First-principles data

r2SCAN gives YFe2GeC in Cmcm an energy of formation of -0.4 eV/atom. r2SCAN gives Mg<sub>6</sub>Y<sub>5</sub>La in Cmmm a site moments (La) of -0.09 μB.